Calculations on an O atom (bonded to C; one of 5 alike) of intact adsorbed Mo(CO)6 on surface-hydroxylated m-ZrO₂(1̄11) (4.5 OH_br/nm²) (surface concentration Γ = 0.75 nm⁻²) with r2SCAN ΔSCF on r2SCAN+rVV10 geometries (remark: its lab check passed, but had no case like this) yield an O 1s core-level binding energy (CLBE, from the surface's pre-adsorption vacuum level, aligned to one measured peak) of 539.22 eV, an O 1s core-level shift with respect to the substrate line of 4.56 eV, an O 1s BE shift from the substrate line (initial-state part only) of 3.60 eV and a final-state contribution to the O 1s core-level shift relative to the substrate peak of 0.96 eV.
Calculations on an unsupported (110) nanosheet comprising 4 cationic layers of m-HfO₂ (P21/c) (unpassivated) with r2SCAN+rVV10 (remark: the same calculation in HSE06 missed its lab check; the k-mesh can miss a band edge) yield an average bulk-referenced IP of the two surfaces of 6.24 eV.
With RPBE//rev-vdW-DF2, we obtain for *NHN → *NH + *N over Ir(111) an E_a from the adsorbed reactant of 1.36 eV.
With LAK, we obtain for vacant O site in a stack of non-crystalline Ta₂O₅ between TiN(001) contacts with 5.2×10¹⁴ more O atoms per cm² (within the amorphous Ta₂O₅ layer, d = 4.2 Å from the electrode's outermost plane, interface 2, 2 Ta neighbours, 8.6×10¹³ cm^-2) (remark: one site in one model; only metastable here; not checked against measurements) a defect formation energy for electrons exchanged with the electrode Fermi level, with respect to O₂ molecules of 5.78 eV, an E(O in the electrode on an inner N site, that N displaced towards or into the interface) − E(O at this site) of 6.13 eV, an energy cost of moving oxygen from this site into an existing nitrogen vacancy in the electrode (negative when favourable) of 1.18 eV and a reaction energy for moving this site's oxygen atom to the nearer interface (negative = exothermic) of 2.41 eV.
With HSE06 on r2SCAN geometries, we obtain for an O atom (bonded to 1 In, 1 Ga and 2 Zn; 2.91 Å from the defect) at interstitial H (charge -1; as H on metal; nearest metals Zn at 1.6 Å, In at 2.0 Å, In at 2.4 Å, Zn at 2.8 Å and Ga at 3.7 Å) in amorphous In-Ga-Zn oxide (In:Ga:Zn = 2:1:1) (remark: such values missed their lab check; a learned potential made the glass; usually not the lowest form at this charge; includes a lasting rearrangement of the glass; the sign means little, as η is near 1) a ¹⁷O NMR quadrupolar coupling parameter C_Q of -2.94 MHz.
With HSE06 hybrid DFT, we obtain for a substitutional K impurity at the Mg site (K_Mg) in magnesium oxide MgO (Fm3̄m) (charge state -1) a K–O distance to the 6 nearest O neighbors of 2.29 Å and a K–O stretching force constant for the 6 nearest O neighbors of 6.6 eV/Å².
With HSE06 + one-dimensional multiphonon theory, we obtain for a substitutional Li impurity at the Ga site (Li_Ga) in beta-Ga₂O₃ (C2/m) (4-fold O-coordinated Ga site, mean distance 1.84 Å, total magnetic moment 1 μB for q = -1 and 0 μB for q = -2, metastable configuration for q = -2) (remark: depends on where the coupling is taken; such values missed their lab check badly, and real capture can be far faster) an electron capture cross section by direct multiphonon emission at 300 K for the defect in charge state -1 of 3.2e-22 cm², an electron capture cross section by direct multiphonon emission at 150 K for the defect in charge state -1 of 3.6e-23 cm², an electron capture cross section by direct multiphonon emission at 450 K for the defect in charge state -1 of 1.4e-21 cm², a direct multiphonon electron capture coefficient at 300 K for the defect in charge state -1 of 7.2e-15 cm³/s and an activation energy of the electron capture cross-section near 300 K, charge state -1 of 0.09 eV.
Calculations on a Si dangling bond (backed by three O) (charge +1; 4.0 Å into the amorphous SiO2 from the interface; nearest its centre are Si at 0.0 Å, O at 1.6 Å and O at 1.6 Å) in a stack of SiO2 on Si0.75Ge0.25(110) strained to Si with PBEsol on HSE06 geometries (remark: atoms' shifts narrowly missed their lab check; one small model of the interface; atoms move off their sites) yield a defect-induced Si 2p BE shift in the initial-state approximation (one atom, 0.0 Å from the defect center) of 2.05 eV, an initial-state O 1s core-level shift (CLS) in binding energy due to the defect for a single atom at 1.6 Å from its centre (3rd highest in value of 3 inequivalent sites there) of 0.93 eV, a defect-induced O 1s BE shift without final-state effects (one atom 1.6 Å from the defect center, 2nd highest signed value of the 3 site types there) of 1.04 eV, an initial-state O 1s BE shift due to the defect for the atom with the highest of 3 distinct values 1.6 Å from its center of 1.10 eV, a defect-induced O 1s BE shift in the initial-state approximation (one atom, 1.8 Å from the defect center) of 3.13 eV and a defect-induced Si 2p BE shift in the initial-state approximation (one atom, 2.9 Å from the defect center) of 0.80 eV.
With transition-state theory on rev-vdW-DF2//r2SCAN+rVV10, we obtain for the reaction OH* + aniline → NHPh* + H2O (surface group's replacement) on hydroxylated anatase TiO₂(001) surface with a terminal OH density of 4.7 nm⁻² (1.28 nm² simulation cell) (remark: not checked against measurements; the barrier may be largely the molecule's release from another site; the products lie above the transition state) a log k (base 10, s⁻¹) referenced to the adsorbed state, T = 100 °C of -1.1, a log k (base 10, s⁻¹) referenced to the adsorbed state, T = 200 °C of 1.9, a log k (base 10, s⁻¹) referenced to the adsorbed state, T = 300 °C of 3.8 and a log k (base 10, s⁻¹) referenced to the adsorbed state, T = 400 °C of 5.2.
With HISS, we obtain for oxygen vacancy in amorphous Ga–Zn–O (Ga:Zn = 2:1) (averaged over sites) (remark: a learned potential made the glass; leaves out levels buried in the valence band, so may be too shallow) an occupied KS defect level relative to the CBM, charge state 0 of -3.01 eV.
With PBEsol on r2SCAN geometries, we obtain for Co diffusion via vacancies in Ti (P6₃/mmc) (Ti-site substitutional–vacancy pair, vacancy also on the Ti site) a magnetic moment of the cobalt atom in the minimum-energy configuration of 0.0 Bohr magnetons.
Calculations on Cl occupying the oxygen site in underdense a-InGaZnO₄ (ρ = 5.24 g cm⁻³) with r2SCAN meta-GGA (remark: a learned potential made the glass; not checked against measurements; some of its traps are shallow in r2SCAN, and may ionise in a larger cell) yield a standard deviation of the ε(+1/-1) transition level across defect sites of 0.22 eV.
With ωB97X-D3(BJ), we obtain for gaseous TaCl4(NMe2)⁺ (doublet, cation of: tetrachloro(dimethylamido)tantalum) a zero-point vibrational energy of 2.354 eV.
Calculations on dissociative electron attachment to gas-phase AlOCl yielding AlCl⁻ + O with r2SCAN-D4//ωB97X-D3(BJ) (remark: not checked against measurements) yield an E_th (thermochemical, 0 K) of 4.23 eV.
With r2SCAN molecular dynamics, we obtain for one impact of a neutral 15 eV Ar atom on rearranged form of amorphous Si3N4 with NH2 and NH (incident along the normal, aimed at a point 0.1 Å from the middle of the widest gap between the top atoms, on a line that passes 1.87 Å from H 2.1 Å below the top and 0.54 Å from N 3.1 Å below the top, slab at 0 K, depths below the host's highest atom, negative above it) (remark: the total energy wasn't well conserved; one trajectory, not a mean; a learned potential made the glass) an instantaneous projectile kinetic energy (t = 1.3 fs) of 15.04 eV, an instantaneous projectile kinetic energy (t = 8.8 fs) of 15.01 eV, an instantaneous projectile kinetic energy (t = 16.3 fs) of 14.43 eV, an instantaneous projectile kinetic energy (t = 25.3 fs) of 10.26 eV, an instantaneous projectile kinetic energy (t = 29.8 fs) of 6.56 eV and an instantaneous projectile kinetic energy (t = 38.8 fs) of 2.30 eV.
Calculations on B on the Si site at the (112)[11̄0] symmetric tilt grain boundary in C11b MoSi₂ (one Si atom replaced by solute per 0.82 nm² of GB, 2.8 Å from the boundary plane) with r2SCAN meta-GGA (remark: not checked against measurements) yield a solute binding energy relative to a substitutional site in bulk MoSi₂, negative if bound of 0.16 eV.